Within r2SCAN, Co substituting for Al at the Σ3 (111)[1-10] symmetric tilt grain boundary in CsCl-type IrAl (substituting on the most open Al site, one solute atom per 0.62 nm²) (remark: not checked against measurements) is found to have an E_seg relative to a substitutional site in bulk IrAl (negative if bound) of 0.40 eV. Cl substitution for Ir at the coincidence-lattice interface between IrAl(110) and O-terminated α-quartz SiO2(0001) (one impurity atom per 1.27 nm², near-coincidence match of 10:6 surface cells, in-plane rotation 0°, misfit accommodated by straining SiO2 1.4% and -0.6%) was studied in RPBE (remark: not checked against measurements; an idealized interface, with no sites tried inside the SiO2; the partner has distorted; the solute relaxes over 1 Å off that site), where its segregation energy at the most stable site, relative to a substitutional site in bulk IrAl (negative = favorable segregation) equals -4.82 eV.